Simulation summary

TaNbCo4 in No. 187, spin-unpolarized by LAK → DOS near EF (about ±0.4 eV) 1.326 states/eV per atom
Ni4B3 in No. 15, biaxially strained by +2% in the (100) plane by DFT-PBE → DOS near EF (about ±0.4 eV) 0.446 states/eV per atom, E(ε) − E(0) 6.447 meV per atom, mean in-plane stress (negative in compression) 5.996 GPa
Cd7SnS4Se4 in No. 65 by DFT-PBE → DOS near EF (about ±0.4 eV) 0.104 states/eV per atom
iridium oxide in No. 205, biaxially strained by +1% in the (111) plane by DFT-PBEsol (remark: doubtful) → DOS near EF (about ±0.4 eV) 0.614 states/eV per atom
CdNi2O4 in No. 88 by DFT-PBEsol → DOS near EF (about ±0.4 eV) 0.367 states/eV per atom, spin polarization near EF 53.92 %, maximum local spin moment 0.695 μ_B, energy relative to the Fd-3m phase -5.72 meV per atom
Ba2LaRu3O9 in No. 164 by DFT (LDA) → DOS near EF (about ±0.4 eV) 0.738 states/eV per atom, spin polarization near EF -3.82 %, maximum local spin moment 0.360 μ_B
HfZrTiN3 in No. 164, P-3m1 atomic arrangement with 33% mixed pairs by DFT-PBE → DOS near EF (about ±0.4 eV) 0.337 states/eV per atom
Ta3Si in P42/n, +1.6% uniaxial strain along [001], other dimensions held by DFT-PBEsol → DOS near EF (about ±0.4 eV) 0.586 states/eV per atom, E(ε) − E(0) 4.194 meV per atom, axial stress under uniaxial loading (tensile positive) 5.043 GPa